With BEEF-vdW, we obtain for Pt3P2 (P-4m2) a DOS near E_F (about ±0.2 eV) of 0.675 states/eV per atom.

Calculations on La2PtMgN (P4/mmm) with PBEsol yield a DOS near E_F (about ±0.2 eV) of 0.515 states/eV per atom, a polycrystalline shear modulus in the Voigt-Reuss-Hill approximation of 47.06 GPa, a Hill-averaged Young's modulus of 120.7 GPa, a second-order elastic constant C11 of 163.3 GPa, a second-order elastic constant C12 of 61.10 GPa and a second-order elastic constant C13 of 53.99 GPa.

Calculations on Hf2AlSi2 (Immm) (+0.8% biaxial strain in the (010) plane) with SG4 yield a DOS near E_F (about ±0.2 eV) of 0.410 states/eV per atom, an energy relative to the unstrained structure of 1.707 meV/atom and an average in-plane stress (σ_xx + σ_yy)/2 (tensile > 0) of 2.068 GPa.

Calculations on MgRh2AgB (P4/mmm) with TM yield a DOS near E_F (about ±0.2 eV) of 0.170 states/eV per atom.